DFT results

[Stillinger-Weber (force field)] CdHgZn2Se3S (Pm, #6): volume = 24.4 Å³/atom
[PET-OMat-S (machine-learned potential)] Lu3ScOs8 (P3m1, #156): volume = 17.4 Å³/atom